Calculated properties

Ga6In6TeS2Se9 (P31m, no. 157), +3.6% isotropic strain within the (0001) plane by PET-MAD-S 1.6+D3(BJ) (machine-learned potential) -> mean atomic volume 28.3 Å³ per atom
NbW3S8 (P-6m2), +1.2% biaxial strain in the (0001) plane by PBE+D3(BJ) -> energy relative to the unstrained structure 4.223 meV/atom, average in-plane stress (σxx + σyy)/2 (tensile > 0) 3.286 GPa
MoWN (R3m, no. 160) by PBE -> electronic density of states near the Fermi level (within about 0.2 eV) 0.565 states/eV per atom, ⟨vF⟩ 3.883 10⁵ m/s, direction-averaged Drude plasma frequency 4.508 eV, unscreened plasma energy in the basal plane 4.816 eV, unscreened plasma frequency along c 3.817 eV, direction-averaged ρλ 10.71 10⁻¹⁶ Ω m²
Si7Ge4Sn3 (Cm, no. 8) by PET-OMat-S (machine-learned potential) -> Debye temperature from elastic wave velocities 361.7 K
Mo2Rh3 (P-3m1), at 20 GPa by PBEsol -> mean atomic volume 13.5 Å³ per atom
InSc2YN4 (Cmme, no. 67) by PBEsol -> formation enthalpy -1.43 eV/atom
NbLi3S4 (P-43m, no. 215), biaxially strained by +2.25% in the (001) plane, cell otherwise fixed by optB88-vdW (remark: doubtful) -> me* 1.95 m₀
ZnMgSiO4 (C2/m, no. 12) by r2SCAN (remark: doubtful) -> directional harmonic mean hole mass ⟨1/mh*⟩⁻¹ 3.321 m₀
CrTeO6 (P4mm, no. 99) by PET-OMat-S (machine-learned potential) -> lowest optical-branch frequency at the BZ center (negative for an imaginary mode) -119.0 cm⁻¹
Sc2Te2Se (I-4m2, no. 119) by r2SCAN -> electronic density of states near the Fermi level (within about 0.2 eV) 0.204 states/eV per atom
NbHf2TiSi4 (Pmmm, no. 47), +1.6% isotropic strain within the (100) plane by PBEsol -> electronic density of states near the Fermi level (within about 0.2 eV) 0.543 states/eV per atom, energy relative to the unstrained structure 5.130 meV/atom, average in-plane stress (σxx + σyy)/2 (tensile > 0) 3.249 GPa
AlZrB4 (Pmmm, no. 47), +2% isotropic strain within the (001) plane by r2SCAN -> electronic density of states near the Fermi level (within about 0.2 eV) 0.171 states/eV per atom